First-principles data

formula	system	method	remark	result
AlN(0001) with 75% F coverage relative to the top-layer Al sites	surface Al atom (bonded to 3 N, and to N of the adsorbate; 1.9 Å below the adsorbate-free surface's top heavy atom) beside intact adsorbed aniline, θ = 1.00 nm⁻²	PBEsol ΔSCF on r2SCAN+rVV10 geometries	its lab check passed, but had no case like this; the slab has an unscreened polarization field; the slab's own field lowers the top's lines by roughly 0.55 eV against the substrate's; a bond of the surface opens	aluminum 2p3/2 core-electron binding energy shift (ΔCEBE) from the same level in the substrate 0.04 eV
hydroxylated (010) face of beta-Ga2O3 bearing 5.8 terminal and 5.8 bridging OH groups per square nanometer	Al atom (in C4H10AlO; bonded to O and C, and to 3 O of the surface) of the adsorbed product of the step O-H* + AlMe2(OiPr) → O-AlMe(OiPr)* + CH4, θ = 0.73 nm⁻²	r2SCAN ΔSCF on r2SCAN+rVV10 geometries	not checked against measurements; the product may have lower forms	Al 2p3/2 core-level binding energy shift ΔE_B referenced to Al bonded to O and 2 C in the free Al(CH3)2(OiPr) molecule -0.50 eV; initial-state part of the Al 2p3/2 shift (relative to Al bonded to O and 2 C in gaseous AlMe2(OiPr)) 0.63 eV; final-state (screening) contribution to the Al 2p3/2 core-level binding-energy shift relative to Al bonded to O and 2 C in gaseous AlMe2(OiPr) -1.13 eV
hydroxylated α-Al2O3 (0001) facet with bridge-bonded OH at a surface concentration of 15.3/nm²	Al atom (in C4H10AlO; bonded to O and C, and to 3 O of the surface) of the adsorbed product of the step O-H* + AlMe2(OiPr) → O-AlMe(OiPr)* + CH4, θ = 0.73 nm⁻²	PBEsol ΔSCF on r2SCAN+rVV10 geometries	its lab check passed, but had no case like this; the product may have lower forms	aluminum 2p3/2 core-electron binding energy shift (ΔCEBE) from the same level in the substrate 0.09 eV
InGaZnO4 (amorphous, 6.9 surface OH per nm²)	Al atom (in C2H5Al; bonded to C, and to 3 O of the surface) of the adsorbed product of the step O-H* + O-AlEt2* → (O)2AlEt* + C2H6 (earlier: AlEt3 monomer binds at O-H and loses Et as C2H6), θ = 0.86 nm⁻²	PBEsol ΔSCF on r2SCAN+rVV10 geometries	not checked against measurements; one small patch, and a learned potential made the glass; the surface is metastable, as it has a lower form; the product may have lower forms	Al 2p3/2 core-level shift relative to Al bonded to 3 C in gas-phase AlEt3 -1.01 eV
Ta2O5 (amorphous, 4.7 surface OH per nm²)	Al atom (in C4H10AlO; bonded to O and C, and to 2 O of the surface) of the adsorbed product of the step O-H* + AlMe2(OiPr) → O-AlMe(OiPr)* + CH4, θ = 0.79 nm⁻²	r2SCAN ΔSCF on r2SCAN+rVV10 geometries	not checked against measurements; one small patch, and a learned potential made the glass; the surface is metastable, as it has a lower form; the product may have lower forms	Al 2p3/2 core-level binding energy shift ΔE_B referenced to Al bonded to O and 2 C in the free Al(CH3)2(OiPr) molecule -1.23 eV; initial-state part of the Al 2p3/2 shift (relative to Al bonded to O and 2 C in gaseous AlMe2(OiPr)) -0.09 eV; final-state (screening) contribution to the Al 2p3/2 core-level binding-energy shift relative to Al bonded to O and 2 C in gaseous AlMe2(OiPr) -1.14 eV
HfO2 (amorphous, 6.7 surface OH per nm²)	Al atom (in AlCl2; bonded to 2 Cl, and to 2 O of the surface) of the adsorbed product of the step O-H* + AlCl3 → O-AlCl2* + HCl, θ = 0.84 nm⁻²	HSE06 ΔSCF on r2SCAN+rVV10 geometries	not checked against measurements; one small patch, and a learned potential made the glass; the product may have lower forms	Al 2p3/2 CLS relative to Al coordinated to 3 Cl in an isolated AlCl3 molecule -3.89 eV
clean (0001) surface of α-quartz SiO2, reconstructed into siloxane bridges	Al atom (bonded to O and 2 C, and to O of the surface) of intact adsorbed AlMe2(OiPr), θ = 0.70 nm⁻²	HSE06 ΔSCF on r2SCAN+rVV10 geometries	not checked against measurements	Al 2p3/2 core-level binding energy shift ΔE_B referenced to Al bonded to O and 2 C in the free Al(CH3)2(OiPr) molecule -0.09 eV
Ru(0001) slab with H adatoms in threefold fcc sites at full monolayer coverage	Al atom (bonded to C and 2 Cl, and to Ru of the surface) of intact adsorbed AlMeCl2, θ = 0.99 nm⁻²	RPBE ΔSCF on r2SCAN+rVV10 geometries	not checked against measurements	core-level Al 2p3/2 binding-energy shift (relative to Al bonded to C and 2 Cl in gaseous AlMeCl2, after adding the adsorbate-free surface's work function) -3.32 eV
clean (101)-oriented anatase-type TiO2 surface	Al atom (bonded to 3 Cl, and to O of the surface) of intact adsorbed AlCl3, θ = 0.86 nm⁻²	PBEsol ΔSCF on r2SCAN+rVV10 geometries	not checked against measurements	Al 2p3/2 CLS relative to Al coordinated to 3 Cl in an isolated AlCl3 molecule -2.50 eV
clean TiN(100) surface	Al atom (in C4H10AlO; bonded to O and C, and to 2 N and 2 Ti of the surface) of the adsorbed product of the step AlMe2(OiPr) → AlMe(OiPr)* + Me*, θ = 0.86 nm⁻²	r2SCAN ΔSCF on r2SCAN+rVV10 geometries	not checked against measurements; the program warned about the relaxation's electronic state; the product may have lower forms	core-level Al 2p3/2 binding-energy shift (relative to Al bonded to O and 2 C in gaseous AlMe2(OiPr), after adding the adsorbate-free surface's work function) -2.57 eV; initial-state part of the Al 2p3/2 shift (relative to Al bonded to O and 2 C in gaseous AlMe2(OiPr), after adding the adsorbate-free surface's work function) 0.07 eV; final-state (screening) part of the Al 2p3/2 shift (relative to Al bonded to O and 2 C in gaseous AlMe2(OiPr), after adding the adsorbate-free surface's work function) -2.64 eV
amorphous Si3N4 with 4.3 F and 4.3 NH per nm²	Al atom (bonded to 2 C and Cl, and to N of the surface) of intact adsorbed AlMe2Cl, coverage 0.86 per nm²	HSE06 ΔSCF on r2SCAN+rVV10 geometries	not checked against measurements; one small patch, and a learned potential made the glass; the surface is metastable, as it has a lower form	Al 2p3/2 photoelectron binding-energy shift ΔE_b, taking Al bonded to 2 C and Cl in gaseous AlCl(CH3)2 as zero -2.70 eV